Calculated properties

RPBE//rev-vdW-DF2 gives the reaction SiHI3* → SiHI2* + I* on Si-terminated MnP-type RhSi(011) (axes b < a < c) (remark: no saddle was found on the path; the top lies below the separated reactants or products) an energy of the highest point on the proposed path relative to the gas-phase reactant of 0.21 eV.